Computed values

LC-ωPBE predicts that As₅BiSb₂Te₆ in Pm, no. 6 (remark: doubtful: it includes the strain energy of another functional's geometry) has an energy of mixing from Bi3As5Te6 and Sb3As5Te6 in the Pm structure of 15.61 meV/atom.